Computed values

V on Si's site in 4H-SiC (P63mc) (4H polytype, quasi-cubic (k) Si site, charge +1, no free-carrier scattering, 1e20 defects/cm³, averaged over directions) was studied in r²SCAN + T-matrix and Boltzmann transport (remark: this method missed its lab check on dopants that give free carriers; the defect's scattering is probably a little low), where its reduction of the lattice thermal conductivity at 300 K equals 42 % and its added thermal resistivity at 300 K equals 1.7 m K/kW.